First-principles data

In₅PAs₄ (space group R3m, no. 160), (112̄0) facet, 6.4 Å film
functional: PBEsol
computed band gap: 0.40 eV